Computed values

(010) surface of NiSi (indexed in Pnma with b as the shortest axis), initially clean, following adsorption of 14.2 nitrogen atoms per nm², simulation cell with a 1.13 nm² cross-section parallel to the surface | r2SCAN+rVV10 (remark: a rebuilt layer, which a real surface needn't reach; the starting surface has a lower form) | mean Bader atomic charge of added N coordinated to 1 Ni and 2 Si -2.12 e | average N–Ni bond distance of added N atoms bonded to 1 Ni and 2 Si 1.985 Å | avg. N–Si bond length, added N coordinated by 1 Ni and 2 Si atoms 1.688 Å
carbon interstitial near the heterointerface of an amorphous HfO2 film on amorphous InGaZn4O7, 1.1 Å into the amorphous InGaZn4O7 from interface 2, bonded to 3 O at charge +4, bonded to 1 In + 2 O at charge 0 | TASK (remark: one site in one model; one charge is only metastable; not converged with the cell's size; an unsure charge correction; its depth differs with its charge; the same calculation in HSE06 missed its lab check) | (+4/+3) charge transition level above the VBM of amorphous InGaZn4O7 3.72 eV
4H-SiC in P63mc, Ta_{C} defect, polytype 4H, site C(k), defect charge +2, unpaired electrons: 1, Ta off-site after relaxation | DFT-PBEsol (remark: from a small supercell, whose images affect the defect strongly) | on-site force constant of Ta along the softest direction 14.8 eV/Å² | on-site force constant of Ta along the intermediate principal axis 22.0 eV/Å² | on-site spring constant k_max of tantalum in the direction of greatest stiffness 33.7 eV/Å²
gas-phase dissociative electron attachment e⁻ + MgCl(NEt2) → MgCl⁻ + NEt2 | CCSD(T)//ωB97X-D3(BJ) (remark: not checked against measurements) | thermochemical threshold Eth(0 K) 1.54 eV
ordered In0.25Al0.75P in P-43m, Sn_{P} defect, ordered alloy | r2SCAN with HSE06 band edges (remark: a charge may not be stable; this method missed its lab check) | maximum stable charge state 2 e
V_O–Cl complex near the a-HfO2/a-SiO2 interface, 1.2 Å from interface 1 on the amorphous HfO2 side | DFT-HSE06 (remark: one site in one model) | M_tot (spin) for charge state +1 0.00 Bohr magnetons | distance from the Cl atom to its nearest bonded neighbor, Hf, in the +1 charge state 2.596 Å | intrinsic atomic orbital charge, Cl atom, q = +1 -0.32 e
the reaction SiCl2* → SiCl* + Cl* on Si-terminated Mo3Si(110) precovered with 14.8 Si per nm², 1.35 nm² cell | harmonic transition-state theory on r2SCAN+rVV10//rev-vdW-DF2 (remark: the same calculation in rev-vdW-DF2 missed its lab check on clean surfaces' barriers; the surface itself rearranges; the layer rearranges into a higher form than its reference, and a lower one may exist; the layer has a lower arrangement that the search missed) | lg(k_rev/s⁻¹) at 300 °C, site-normalised, unit coverages 8.6
monoclinic ZrO2 in P21/c, Cl_{O}-Ga_{Zr}, charge -1, spin 1/2, on the O site with 3 Zr at a mean 2.09 Å, about C1 symmetry, nucleus: Zr with 7 O at 2.03 to 2.32 Å, 3.97 Å from the atom with the most spin | r2SCAN on HSE06 geometries (remark: not checked against measurements; this charge is never the stable one) | ⁹¹Zr nuclear quadrupole coupling constant (NQCC) -30.6 MHz
clean p(2×2)-reconstructed Si0.5Ge0.5(100) surface with asymmetric dimers, Al atom (bonded to 3 Cl, and to Ge of the surface) of intact adsorbed AlCl3, areal coverage of 0.82 per square nanometer | HSE06 ΔSCF on r2SCAN+rVV10 geometries (remark: its lab check passed, but had no case like this; one random arrangement of the alloy; its calibration, in a metal, may not carry over) | EB(Al 2p3/2) (adsorbate-free surface E_vac = 0, calibrated to one experimental line) 79.36 eV
ordered Hf0.5Zr0.5O2 in Pc, W_{Hf}-V_{Zr}, ferroelectric orthorhombic phase with alternating (001) planes of Hf and Zr, q = -3, S = 1/2, near-C1 symmetry | DD-PBE0 on HSE06 geometries | spin population summed over all Hf atoms 0.01 electrons | spin population summed over all O atoms 0.20 electrons | spin population summed over all W atoms 0.76 electrons | spin population summed over all Zr atoms 0.03 electrons
monoclinic HfO2 in P21/c, Sc on Hf's site next to a vacancy of O, charge 0, spin 1/2, on the O site with 3 Hf at a mean 2.08 Å, about C1 symmetry, nucleus: Sc with 6 O at 2.05 to 2.23 Å, part of the defect, 4.1 Å from the atom with the most spin | PBEsol on HSE06 geometries (remark: not checked against measurements) | nuclear quadrupole coupling constant of ⁴⁵Sc -28.0 MHz
MgO in Fm-3m, O_{i} defect, q = 0, point group D3d | DFT-r2SCAN | O–O bond length at the defect 1.423 Å | total spin moment m_spin 0 Bohr magnetons
reaction of HfCl4 with PH3 to form Hf(PH2)Cl3 and HCl in the gas phase | ωB97X-D3(BJ) | Hf–P internuclear separation for the new bond in the first-listed product 2.53 Å | Mayer bond order of the new Hf-P bond in the first product 1.11 | Hirshfeld charge of Hf in the first product 0.61 e | distance between the newly bonded H and Cl atoms in the second product 1.28 Å | Mayer bond order (MBO) of the newly formed H–Cl bond in the second product 0.99
reaction Ru(EtCp)(dmpd)* + O* → Ru(CH3C(CH2)CHC(CH2)CH2)(EtCp)* + OH* on Ru(10-15), dmpd: 2,4-dimethylpentadienyl | harmonic transition-state theory on r2SCAN+rVV10//rev-vdW-DF2 (remark: the same calculation in rev-vdW-DF2 missed its lab check on barriers; the barrier may be far too high, as the path may not begin at the reactant's lowest pose) | log10 of the forward rate constant in s⁻¹ at 200 °C, per site at unit coverages -4.8 | log10 of the forward rate constant in s⁻¹ at 300 °C, per site at unit coverages -2.0 | log10 of the forward rate constant in s⁻¹ at 400 °C, per site at unit coverages 0.1
clean (10-10)-oriented AlN surface, N atom (in H3N2; bonded to H and N, and to Al of the surface) of the adsorbed product of the step N2H4 → NHNH2* + H* (N2H4 dissociates at a bond to H), areal coverage of 1.08 per square nanometer | HSE06 ΔSCF on r2SCAN+rVV10 geometries (remark: its lab check passed, but had no case like this; the product may have lower forms) | EB(N 1s) (adsorbate-free surface E_vac = 0, calibrated to one experimental line) 403.59 eV | ΔEB(N 1s) relative to the substrate line 2.47 eV
amorphous InGaZnO_x (In/Ga/Zn molar ratio 5/1/3), In atom (bonded to 5 O and 1 H; to 6 O without the defect; 2.03 Å from the defect) at an O vacancy holding one H (charge +1; as H on metal; the missing O was bonded to 2 In and 2 Zn; nearest metals Zn at 1.8 Å, In at 2.2 Å, In at 2.2 Å, Zn at 2.9 Å and Zn at 3.5 Å) | HSE06 on r2SCAN geometries (remark: such values missed their lab check, which had only other elements; a learned potential made the glass) | ¹¹⁵In NQCC (C_Q) 112 MHz
Si–N bond cleavage by HF at SiF2-NH in the SiF2NH(SiH2NH) ring (silicon nitride cluster model) in aqueous solution, 3 added explicit waters, c(etchant) = 1 mol/L, along the associative path | ωB97M-V/SMD//B3LYP-D4 (remark: this method missed its lab check; in ωB97M-V/SMD it lies below a neighboring minimum, so is no barrier from that side) | ΔG‡ of TS2 (2 H transfers) measured from the separated reactants at 25 °C 15.7 kJ mol⁻¹ | free energy at 25 °C of the third activated complex (cleavage of the Si-N bond) with the separated reactants taken as zero -75.6 kJ mol⁻¹
transition state in the aqueous oxidation of the Si-Ge bond of Si(GeH3)(OH)2-GeH3 (a cluster model of SiGe) by H2O2, no further explicit waters, etchant at 1 mol/L, one-step oxidation; at this point: Si-O forms, Ge-O forms, Si-Ge breaks, O-O breaks and H transfer | B3LYP-D4/C-PCM | length of the Si–Ge bond to the leaving group 2.535 Å | imaginary frequency (absolute value) 545 cm⁻¹ | bond-forming Si–O distance 1.949 Å | angle between the forming bond and the leaving-group bond 71 deg
N-terminated rock-salt TaN(111) barrier layer of 7 atomic planes between fcc Rh(111) leads, stack listed bottom to top, 4:3:4 surface unit cells, maximum strain 0.1%, twist between close-packed rows of successive crystals 30° then 30°, leads aligned | LAK + Landauer transport (remark: the same calculation in r2SCAN missed its lab check on sharp joins of pure metals; an idealized interface; a layer is distorted or partly rebuilt) | specific resistance (resistance × area) 19.6 fΩ m² | mean electron reflection probability 97.8 % | conductance per area from the Landauer formula 0.04977 ×10¹⁵ S/m²
S substituted for one Mo atom 0.1 Å beneath the Mo/Si-terminated tetragonal MoSi2(110) surface, optimized geometry has S off its nominal site | rev-vdW-DF2 (remark: this method missed its lab check on pure metals; metastable, as the impurity lies over 1 eV lower away from the site) | S_Mo defect formation energy with chemical potentials from gas-phase H2S minus H2 for S and the elemental solid for Mo 0.16 eV | energy of segregation from the corresponding site 4.6 Å deep to this site (negative if favorable) -4.41 eV
the gas-phase ligand exchange Co(tmeda)Cl2 + SiH(CH3)3 → CoH(tmeda)Cl + SiCl(CH3)3, tmeda: tetramethylethylenediamine | ωB97M-V//ωB97X-D3(BJ) | Eckart transmission coefficient for the highest-energy transition state at 100 °C 1 | Eckart transmission coefficient for the highest-energy transition state at 200 °C 1 | Eckart transmission coefficient for the highest-energy transition state at 300 °C 1 | Eckart transmission coefficient for the highest-energy transition state at 400 °C 1
Ni(CH2CHCH2)Cp adsorbed on Ni-terminated δ-Ni2Si(100) (axes b < a < c) precovered with 7.6 H per nm², 1.05 nm² of surface per periodic cell | rev-vdW-DF2 | minimum adsorbate–surface Ni–Si distance 2.32 Å | shortest bond from adsorbate Ni to surface Ni 2.62 Å | minimum adsorbate–surface C–Ni distance 2.04 Å | longest carbon-carbon bond length in the adsorbate 1.48 Å | longest Ni–C bond in the adsorbed species 2.08 Å
amorphous InGaZnO_x (In/Ga/Zn molar ratio 1/2/1), O atom (bonded to 1 In, 1 Ga and 1 Zn; 2.64 Å from the defect) at interstitial H (charge -1; as a hydroxyl; nearest metals In at 2.5 Å, Zn at 2.6 Å, In at 2.7 Å, In at 2.7 Å and Zn at 2.8 Å) | HSE06 on r2SCAN geometries (remark: such values missed their lab check; a learned potential made the glass; it may ionize in a larger cell; metals trap two of the electrons, and in HSE06 such forms are almost never as stable as charge +1; includes a lasting rearrangement of the glass) | ¹⁷O quadrupolar coupling constant C_Q 4.96 MHz
Ni(iPr-dad)2 adsorbed on Ni(111), iPr-dad: 1,4-diisopropyl-1,4-diazabutadiene | rev-vdW-DF2 (remark: this method missed its lab check on binding energies) | ΔG_ads (harmonic approximation, 200 °C, 10 Pa) -1.27 eV | ΔG_ads (harmonic approximation, 300 °C, 10 Pa) -0.90 eV | ΔG_ads (harmonic approximation, 400 °C, 10 Pa) -0.54 eV